Hf(P2S6)2 (I41/a), at 300 K by r²SCAN -> lattice thermal conductivity κL in the a direction 0.51 W m⁻¹ K⁻¹, lattice thermal conductivity along the b axis 0.51 W m⁻¹ K⁻¹, LTC along the c-axis 0.87 W m⁻¹ K⁻¹
copper indium gallium sulfide Cu2InGaS4 (I-4), 300 K by r²SCAN -> lattice thermal conductivity κL in the a direction 8.0 W m⁻¹ K⁻¹, lattice thermal conductivity along the b axis 8.0 W m⁻¹ K⁻¹, LTC along the c-axis 7.4 W m⁻¹ K⁻¹